Calculated properties

Formula & System & Method & Remark & Isotropic hyperfine interaction with the indium-115 nucleus [MHz] & Principal hyperfine parameter A$_{ii}$ of ¹¹⁵In (smallest in magnitude) [MHz] & ¹¹⁵In hyperfine coupling tensor principal component (intermediate in magnitude) [MHz] & Largest-magnitude eigenvalue of the In-115 hyperfine matrix [MHz] \\
\hline
amorphous InGaZnO4 of low density (5.24 g/cm³) & In atom (neighbours O at 2.11, 2.15, 2.16, 2.19, 2.27 and 2.35 Å; nearest metal In at 3.14 Å; 4.57 Å from the defect) at an O vacancy holding one H (charge 0; as H on metal; the missing O was bonded to 2 In and 2 Zn; nearest metals Zn at 1.8 Å, Zn at 2.0 Å, Ga at 3.3 Å, In at 3.3 Å and In at 3.4 Å) & LAK on r2SCAN geometries & not checked against measurements; a learned potential made the glass; it may ionize in a larger cell; the isotropic part lacks core polarization; this form is never the stable one in HSE06 & 104 & 102 & 103 & 106 \\